Simulation summary

single gas-phase pair of neutral He and Te atoms, lowest-energy state found, with respect to the isolated atoms by scalar-relativistic r2SCAN (remark: not checked against measurements) -> potential energy of interaction with the atoms 1.4 Å apart 4.274 eV, potential energy of interaction with the atoms 1.5 Å apart 3.132 eV, potential energy of interaction with the atoms 1.6 Å apart 2.443 eV, potential energy of interaction with the atoms 1.8 Å apart 1.787 eV, potential energy of interaction with the atoms 2 Å apart 1.172 eV, potential energy of interaction with the atoms 2.2 Å apart 0.642 eV
originally adsorbate-free Si(100) with buckled dimer rows in p(2×2) order, with 8.5 Cl nm⁻² added by adsorption, removal of one surface atom as SiCl2(g), A = 1.18 nm² per surface cell by RPBE//r2SCAN+rVV10 (remark: not checked against measurements; a rebuilt layer, which a real surface needn't reach; an upper bound) -> removal energy of the most easily removed site found, with surface species providing any ligands 0.65 eV
a regular In-O bond near the interface of amorphous SiO2 on amorphous InGaZnO4 (model 2), 0.4 Å into the amorphous SiO2 from interface 1, total charge 0, reaction: In-O + NH3 → In-NH2 + H-O by RPBE (remark: one path at one site in one model; the bonds that change differ from those named; may include a change elsewhere in the stack; not checked against measurements) -> EIS − E(site⁰) − E(NH3, gas) 0.43 eV, apparent reaction barrier measured from the isolated neutral site and gaseous NH3 3.36 eV, final-state energy relative to the isolated neutral site and gas-phase NH3 2.91 eV
amorphous In-Zn-O with In:Zn = 1:5, O atom (bonded to 4 Zn; 3.42 Å from the defect) at an O vacancy (charge 0; the missing O was bonded to 1 In and 3 Zn; nearest metals Zn at 1.7 Å, Zn at 1.8 Å, Zn at 2.1 Å, In at 2.2 Å and Zn at 2.9 Å) by LAK on r2SCAN geometries (remark: such values missed their lab check; a learned potential made the glass; it may ionize in a larger cell; the sign means little, as η is near 1) -> ¹⁷O NMR quadrupolar coupling parameter C_Q -2.69 MHz
Ir adatom on free-standing O-doped 1H-TaS2 monolayer (one upper-face S replaced by O), at the preferred binding site by rev-vdW-DF2 -> local magnetic moment on the Ir atom from Hirshfeld partitioning 0.00 μB, N↑ − N↓ 0 μB
3.12 cat.% Al + 3.12 cat.% Y co-doped tetragonal ZrO2 (P42/nmc) with compensating O vacancies on 1.56% of O sites, fully relaxed, single Zr30AlYO63 SQS by r2SCAN+rVV10 -> effective coordination number of aluminum 4.0, d_mean(Al), bond length 1.819 Å, effective coordination number of zirconium 6.6, d_mean(Zr), bond length 2.149 Å, effective coordination number of yttrium 7.7, d_mean(Y), bond length 2.322 Å
amorphous HfO2 with 6.7 OH/nm², reaction Ru(tmm)(CO)3 → Ru(tmm)(CO)2* + CO (Ru(tmm)(CO)3 = tricarbonyl(trimethylenemethane)ruthenium) at a full inhibitor layer of 3-hexyne (bound by hexyne + H* → C6H11*; 2.5 per nm²), slab cell with a surface area of 1.19 nm² by optB88-vdW//r2SCAN+rVV10 (remark: not checked against measurements; one patch of a glass that a learned potential made; the separated products may be too high) -> overall reaction energy, separated reactants to separated products 1.93 eV
the gas-phase dissociative electron attachment e⁻ + BMeI2 → BMeI⁻ + I by r2SCAN-D4//ωB97X-D3(BJ) (remark: not checked against measurements) -> thermodynamic threshold energy at 0 K 2.61 eV
NH3-facilitated water attack on cluster-modeled AlN (Al(OH)2(H2O)-NHAl(OH)2(H2O)) with Al-N bond rupture in an aqueous medium, hydrolysis reaction, 3 additional explicit waters, etchant concentration 1 mol/L by r2SCAN-D4/SMD//B3LYP-D4 (remark: this method missed its lab check; includes the metal's uptake of water; the metal may hold too few waters; forms with a further bridge, which can be much lower, were left out) -> relative Gibbs energy of the pre-reactive complex (25 °C, separated reactants as zero) -31.4 kJ mol⁻¹, Gibbs energy of the transition state relative to the separated reactants (Al-N breaks and H transfer, 25 °C) 15.4 kJ/mol, product-complex free energy at 25 °C, referenced to the free reactants -71.8 kJ mol⁻¹
one Na atom on free-standing graphene with a divacancy whose 4 rim atoms are replaced by N by RPBE on r2SCAN+rVV10 geometries (remark: not checked against measurements; leaving the opening costs more) -> out-of-plane migration barrier through the layer from the landing site 1.12 eV
pristine molybdenum (110) substrate, C atom (in CH3Al; bonded to 3 H and Al) of reacted AlHMe2 (split into CH3Al (on Mo), H (on Mo) and CH3 (on Mo)), surface coverage 0.89 nm⁻² by RPBE ΔSCF on r2SCAN+rVV10 geometries (remark: its lab check passed, but had no case like this; other products may be lower; a charge-transfer final state, so the main line may lie higher) -> carbon 1s electron binding energy below the Fermi level after calibration against a single experimental peak 283.40 eV
reaction Ru(cymene)(tmm)* → Ru(CH2C(CH)CH2)(cymene)* + H* on Ru(0001), cymene: p-cymene, tmm: trimethylenemethane by harmonic transition-state theory on RPBE//rev-vdW-DF2 (remark: the path may rise further; only an estimate, as no saddle converged) -> log10 of the backward rate constant in site⁻¹ s⁻¹ at 300 °C and unit coverages -12.7, log10 of the reaction probability per incident gas molecule at 300 °C -14.1
otherwise H-covered 4H-SiC(000-1), reaction H(g) + CH3* → CH2* + H2(g) (abstraction by a radical) at a surface C atom, a neighbouring C bears H, 0.98 nm² cell by HSE06-D3(BJ)//r2SCAN+rVV10 (remark: r2SCAN+rVV10 missed its lab check on barriers) -> transition-state energy relative to the adsorbed state 0.21 eV, ΔE‡ measured from the infinitely separated reactants 0.17 eV, reverse barrier height with respect to the products in their adsorbed state 0.49 eV, energetic span of the reaction path, desorption included (largest rise from any state to a later one) 0.21 eV
Cl substituting for one Pt atom at a depth of 4.6 Å in Pt(111) by rev-vdW-DF2 (remark: this method missed its lab check on pure metals) -> E_f(Cl_Pt) vs. HCl(g) − 0.5 H2(g) and solid Pt 3.27 eV
Al(Me-amd)(CH3)2* → Al(CH3)2* + Me-amd* on Al/Sc-terminated Al3Sc(111), Me-amd: N,N'-dimethylacetamidinate by optB88-vdW//rev-vdW-DF2 (remark: the same calculation in rev-vdW-DF2 missed its lab check) -> activation energy (Ea) relative to the adsorbed reactant state 0.45 eV, TS energy vs. gas-phase reactant -0.95 eV
SrF2(111) slab, reaction Sr* + F* + Hacnac(g) → Sr(acnac)* + HF(g) (acnac = 4-iminopent-2-en-2-olate) at a top Sr atom (originally bonded to 7 F), A = 1.29 nm² per surface cell by ωB97M-V//r2SCAN+rVV10 (remark: not checked against measurements) -> reaction energy ΔE for taking up the ligand 0.85 eV
β-Ga2O3 (C2/m) with substitutional Mo_Ga at a concentration of 3.2×10²¹ cm⁻³ (8.33% of Ga sites), periodic supercell, dopant charge state q = 0, site next to 6 O, undoped r2SCAN cell parameters, SOC not included by TASK on r2SCAN geometries (remark: not checked against measurements) -> magnetic moment per dopant atom 3 μB, local magnetization on Mo 2.64 μB, magnetic moment μNN on the neighbors of Mo -0.02 μB
a-Si2N2O, reaction Si-O + NH3 → Si-NH2 + H-O of one molecule with one Si-O bond, attack at Si bearing 2 O and 2 N, leaving O attached to 2 Si with a bond angle of 89°, at one 1.67 Å bond selected for a low-energy product by r2SCAN+rVV10 (remark: not checked against measurements; a learned potential made the glass) -> reactant complex energy with respect to the isolated molecule and the empty glass 0.50 eV
loss of F⁻ from OsO3F2 on gas-phase electron attachment to leave neutral OsO3F by ωB97M-V//ωB97X-D3(BJ) (remark: not checked against measurements) -> thermodynamic threshold energy at 0 K -0.48 eV
(110) SrTiO3/BaZrO3 perovskite SL, 1 and 1 cation planes in turn, stress-free, space group Fmm2, pseudocubic axes a ≤ b by PBEsol on r2SCAN+rVV10 geometries (remark: not checked against measurements) -> mean Born dynamical charge of strontium in the a direction 2.60 e, mean Born effective charge Z*bb of Sr 2.60 e, average Born effective charge of Sr along the c axis 2.61 e, mean Born dynamical charge of barium in the a direction 2.71 e, mean Born effective charge Z*bb of Ba 2.71 e, average Born effective charge of Ba along the c axis 2.79 e
rutile SnO2, substitutional Si on the Sn site by DD-RSH-CAM (remark: the carriers may be the host's own; a charge may not be stable) -> maximum stable charge state 2 e
amorphous In-Ga-Zn oxide (In:Ga:Zn = 1:1:4), O atom (bonded to 1 In and 3 Zn; 3.97 Å from the defect) at an O vacancy (charge 0; the missing O was bonded to 1 In, 1 Ga and 1 Zn; nearest metals Ga at 1.4 Å, In at 1.8 Å, Zn at 2.5 Å, In at 3.5 Å and In at 3.5 Å) by r2SCAN (remark: not checked against measurements; a learned potential made the glass; with the core hole its sign may differ) -> initial-state oxygen 1s core-electron binding energy minus its mean value in the film without defects -0.03 eV, O 1s BE shift (initial state only, same atom, defective minus pristine) -0.07 eV
2H-WSe2 (P63/mmc) with Nb on 4.17% of the W sites (6.7×10²⁰ cm⁻³), bulk layered crystal, periodic array of neutral dopants, at the undoped r2SCAN+rVV10 lattice, site symmetry -6m2 by r2SCAN+rVV10 (remark: not checked against measurements) -> average bond length around Nb 2.569 Å, distance of Nb from the ideal lattice position 0.00 Å, mean nearest-neighbour distance at the substitution site in the pristine host 2.533 Å
wurtzite GaN (#186), substitutional P on the N site next to substitutional P on the N site, defect charge of 0 by r2SCAN (remark: such values missed their lab check, which had only other elements) -> initial-state Ga 2p BE shift vs. pristine bulk (one atom, 1.5 Å from defect center) 0.16 eV, initial-state chemical shift of the Ga 2p binding energy with respect to the defect-free host, averaged over 4 atoms located 2.7 Å from the center of the defect 0.11 eV, initial-state chemical shift of the Ga 2p binding energy with respect to the defect-free host, averaged over 2 atoms located 3.6 Å from the center of the defect 0.11 eV, initial-state chemical shift of the Ga 2p binding energy with respect to the defect-free host, averaged over 2 atoms located 3.7 Å from the center of the defect 0.08 eV